Within HSE06-D3(BJ)//r2SCAN+rVV10, the reaction [C6H6N]* + HfCl4 → Cl* + [C6H6N]HfCl3 at a full inhibitor layer of aniline (bound by aniline + NH2* → C6H6N* + NH3; 3.8 per nm²) on aminated (001) surface of monoclinic HfO2 with bridging NH2 and OH densities of 3.8 and 3.8 nm⁻², respectively (1.06 nm² cell) (remark: not checked against measurements; the slab has a lower form) is found to have a reaction energy (from the separated reactants to the separated products) of 1.20 eV.

Within r2SCAN+rVV10, (dimethylamino)dimethyl(3,3,3-trifluoropropyl)silane adsorbed on bare TiN(100) (1.16 nm² cell) is found to have a change in the cell's dipole moment on adsorption (positive if its positive end points outward) of 0.41 e Å, a change in work function on adsorption of -0.66 eV, a zero-point correction to the adsorption energy of 0.04 eV and a harmonic entropy of adsorption (250 °C, 1 bar) of -234 J/(mol K).

The reaction [C6H15O3Si]* + HfCp2Me2 → Me* + [C6H15O3Si]Hf(C5H5)2Me* (HfCp2Me2 = bis(cyclopentadienyl)dimethylhafnium) at a full inhibitor layer of trimethoxy(propyl)silane (bound by Si(nPr)(OMe)3 → SiC6H15O3* + ½ H2; 1.9 per nm²), less one molecule per cell, on bare Ru(0001) (1.57 nm² cell, gas at 10 Pa) was studied in transition-state theory on optB88-vdW//r2SCAN+rVV10 (remark: not checked against measurements; from a constrained structure, not a true saddle; with estimated vibrations), where its log10 of the rate constant of the reaction from the adsorbed state in s⁻¹ (250 °C) equals -0.7.

The reaction [C3H2N2]H* + HfCl4 → [C3H2N2]HfCl3* + HCl at a full inhibitor layer of imidazole (bound by imidazole → C3H3N2* + ½ H2; 6.1 per nm²) on pristine W(110) (1.48 nm² cell) was studied in rev-vdW-DF2//r2SCAN+rVV10 (remark: not checked against measurements), where its transition-state energy (relative to the separated reactants) equals 1.20 eV, its activation barrier (from the adsorbed state) equals 2.11 eV, its reaction energy (from the separated reactants to the adsorbed products) equals 0.98 eV and its reaction energy (from the separated reactants to the separated products) equals 1.22 eV.

HfCl4 adsorbed on a full inhibitor layer of (dimethylamino)trimethylsilane (bound by SiMe3(NMe2) → SiC3H9* + C2H6N*; 1.1 per nm²), less one molecule per cell, on Mo(110) with a (2×1) array of threefold-coordinated O adatoms at a coverage of 0.5 ML (1.82 nm² cell, gas at 10 Pa) was studied in transition-state theory on rev-vdW-DF2//r2SCAN+rVV10 (remark: not checked against measurements; with estimated vibrations), where its log10 of the equilibrium fractional coverage by the intact molecule, ignoring reactions (250 °C) equals 0.0.

The reaction O-H* + Hf(NMe2)4 → O-Hf(NMe2)3* + HNMe2 (Hf(NMe2)4 = tetrakis(dimethylamido)hafnium) at a full inhibitor layer of aniline (bound by aniline → C6H6N* + H*; 1.4 per nm²) on dehydrated a-SiO2 (1.4 free OH nm⁻², strained and exposed Si) (1.45 nm² cell, gas at 10 Pa) was studied in transition-state theory on HSE06-D3(BJ)//r2SCAN+rVV10 (remark: not checked against measurements; from a constrained structure, not a true saddle; one patch of a glass that a learned potential made; the slab has a lower form; with estimated vibrations), where its log10 of the net rate per site in s⁻¹, ignoring competing reactions (150 °C) equals 4.1, its log10 of the net rate per site in s⁻¹, ignoring competing reactions (250 °C) equals 4.0 and its log10 of the net rate per site in s⁻¹, ignoring competing reactions (350 °C) equals 3.3.

H2 adsorbed on amorphous Si3N4 with 4.3 NH2 and 4.3 NH per nm², carrying the product of N-H* + Ru(dmpd)2 → N-Ru(dmpd)* + Hdmpd (1.16 nm² cell) was studied in r2SCAN+rVV10 (remark: one patch of a glass that a learned potential made; the precursor's own reaction is doubtful; the slab has a lower form), where its shortest distance from the molecule's H to the surface's Ru equals 1.79 Å, its elongation of the molecule's most stretched H-H bond on adsorption equals 13 % and its net Bader charge of the adsorbed molecule equals -0.04 e.

Within transition-state theory on rev-vdW-DF2//r2SCAN+rVV10, the reaction [C4H3S]* + Ru(tmm)(CO)3 → [C4H3S]Ru(tmm)(CO)2* + CO (Ru(tmm)(CO)3 = tricarbonyl(trimethylenemethane)ruthenium) at a full inhibitor layer of thiophene (bound by thiophene → C4H3S* + ½ H2; 4.7 per nm²), less one molecule per cell, on bare Cu(111) (1.48 nm² cell, gas at 10 Pa) (remark: not checked against measurements; an unconfirmed saddle; the separated products may be too high; with estimated vibrations) is found to have a log10 of the net rate per site in s⁻¹, ignoring competing reactions (150 °C) of -18.9, a log10 of the net rate per site in s⁻¹, ignoring competing reactions (250 °C) of -15.5 and a log10 of the net rate per site in s⁻¹, ignoring competing reactions (350 °C) of -13.2.